crystal; method; E − E_initial [eV]
Si: the Si(001) surface with 1 B, 2 P and 2 H added, and 2 Si removed, structure c53857; DFT-r2SCAN; -0.41
HfO2: monoclinic HfO2 with 1 C and 2 N added, and 2 O removed, structure 68aab3; PBEsol; -0.27